Calculated properties

1. alpha-PbO2-type SnO2 in Pbcn: SCAN+rVV10 median optical excitation energy 9.469 eV
2. SnGeSe₄ in P222₁, superlattice with a 2 + 2 repeat: hybrid DFT (HSE06) median optical excitation energy 5.581 eV
3. AuO in C2/m: r2SCAN+D3(BJ) median optical excitation energy 2.084 eV
4. ZnCdC₂N₄ in R3̄m, superlattice with a 1 + 1 repeat: hybrid DFT (HSE06) median optical excitation energy 8.395 eV
5. Mg₃ZnSe₂S₂ in Pm, superlattice with a 2 + 2 repeat: HSE03 median optical excitation energy 7.294 eV
6. AgCuCdSnSe₂S₂ in C2, superlattice with a 1 + 1 repeat: revPBE0 median optical excitation energy 5.735 eV
7. Al₂SSe₂ in I4₁md: RS-DDH median optical excitation energy 7.747 eV
8. KO (dipotassium peroxide) in Cmce: DFT (PBEsol) median optical excitation energy 9.384 eV
9. Ba2CPNBr2 in Cm: evGW0+BSE median optical excitation energy 7.531 eV
10. Cd₂C₃ in C2/m: HSE06+BSE median optical excitation energy 4.751 eV
11. Pb2H2O2ClBr in P3m1: hybrid DFT (HSE06) median optical excitation energy 7.192 eV
12. Cu4Ge2TeSSe4 in Cm, 2 + 2 superlattice: DFT (r2SCAN) median optical excitation energy 2.391 eV
13. KNaPo in P4/nmm: sX-LDA median optical excitation energy 4.254 eV
14. LaAuO₃ in Ama2: hybrid DFT (HSE06) median optical excitation energy 8.171 eV
15. Cu₂ScAlO₄ in R3̄m, superlattice with a 2 + 2 repeat: hybrid DFT (HSE06) median optical excitation energy 7.519 eV
16. cubic perovskite YAlO3 in Pm-3m: G0W0+BSE median optical excitation energy 8.806 eV
17. RbKO₂ in Aem2, superlattice with a 1 + 1 repeat: PBEsol+D3(BJ) median optical excitation energy 9.278 eV
18. rhombohedral perovskite potassium metaniobate: hybrid DFT (HSE06) median optical excitation energy 8.993 eV
19. SbNbO₄ in Cmc2₁: r2SCAN+rVV10 median optical excitation energy 6.385 eV
20. Sc2AlGaN4 in Pm, 1 + 1 superlattice: hybrid DFT (HSE06) median optical excitation energy 7.482 eV
21. TlAgS in P4/nmm: hybrid DFT (HSE06) median optical excitation energy 4.423 eV
22. Y₂TaNbO₈ in I4̄, superlattice with a 1 + 1 repeat: MN12-SX median optical excitation energy 10.50 eV
23. Rb₆TeSe₅ in P31m: rMGGAC median optical excitation energy 6.881 eV
24. Ga₂S₂Te in I4₁md: TASK median optical excitation energy 6.735 eV
25. Si in P43212: DFT (PBEsol) median optical excitation energy 2.675 eV
26. CaSb₂O₄ in C2/m: TASK median optical excitation energy 7.875 eV
27. cubic lanthanum aluminium oxide: GW (G₀W₀@HSE06) median optical excitation energy 11.08 eV
28. argutite (germanium(IV) oxide): DFT (PBEsol) median optical excitation energy 9.892 eV
29. GaVO₄ (gallium orthovanadate) in I4̄: DSH median optical excitation energy 11.60 eV
30. MgSnO₃ (magnesium metastannate) in Cmcm: revM11 median optical excitation energy 17.68 eV
31. scheelite-type hafnium germanate: PBEsol0 median optical excitation energy 12.33 eV
32. Cs₃Rb₃TeSe₅ in P31m, superlattice with a 2 + 2 repeat: DFT (r2SCAN) median optical excitation energy 6.167 eV